Boltzmann equation in the hybrid HSE06, with Li's mass set to 1 predicts that tetragonal lithium metaborate (temperature: 300, grain: 20, mass of: Li, mass: 1.0) has a HSE06 mean phonon thermal conductivity κph from the Boltzmann transport equation for 20 nm grains at room temperature with the mass of one atomic species altered of 18.02 W/m·K.
hybrid DFT (HSE06) gives ZnGa2SnN4 (#82) a cell volume per atom of 12 A^3/atom.
DFT (r2SCAN) gives LiYMgWN4 (#14) a magnetization M of 0.0 Bohr magnetons per atom.
AMSET without the carriers' screening of phonons (r2SCAN's bands fitted to HSE06's, with spin-orbit coupling) gives Sr2CuBi (#225) (temperature: 300, bands: hse06, carriers: electrons, doping: 19) a Seebeck coefficient calculated with AMSET at room temperature and an electron concentration of 10¹⁹ cm⁻³ of -310 uV/K, a peak n-type thermoelectric power factor S²σ at room temperature from AMSET of 164.9 μW/(cm K²), an n-type PF_max at room temperature (AMSET, best axis) of 164.9 μW/(cm K²) and an n-type power factor anisotropy at room temperature (AMSET, best-axis peak over worst-axis value at the same doping) of 1.0.
r2SCAN+U gives Fe17O25 (#12) a magnetization M of 0.0 Bohr magnetons per atom.
DFT (r2SCAN) predicts that a (10-10) slab of BaCa2PN (#194) has a surface energy per unit area of 0.7 J m⁻².
Boltzmann equation in the hybrid HSE06 predicts that Cd2PI (#122) (temperature: 300) has a κl,avg (HSE06, T = 300 K) of 0.56 W/m·K, a HSE06 Boltzmann-transport lattice thermal conductivity κl along the poorest-conducting direction at room temperature of 0.52 W/m·K, a κL anisotropy (max/min) at room temperature from the HSE06 phonon BTE of 1.19, a HSE06 mean relative line width of the phonon modes at room temperature from the Peierls-Boltzmann equation of 7.01 % and a proportion of lattice thermal conductivity due to interband phonon tunnelling at room temperature (Boltzmann transport, HSE06) of 23.62 %.
r2SCAN, with independent particles gives Fe4Ni3 (#2) a thin-film extinction coefficient (k) at λ = 193 nm of 1.64, an index of refraction of the film at 193 nm of 1.08 and a layer thickness d (OD = 3, λ = 193 nm) of 68 nm.
r2SCAN+U gives a (100) slab of trirutile nickel antimonate a surface energy per unit area of 1.5 J m⁻².
hybrid DFT (HSE06) gives MgZn2N2 (P-3m1) a magnetization M of 0.0 Bohr magnetons per atom.
r2SCAN's bands fitted to HSE06's (with spin-orbit coupling) predicts that GeSiTe3 (#148) (temperature: 600, bands: hse06, carriers: electrons, doping: 19) has an E_CBM − E_VBM of the bands used (HSE06+SOC) of 1.51 eV.
r2SCAN+rVV10 predicts that AlBP2 (#122) has a cell volume per atom of 16 A^3/atom.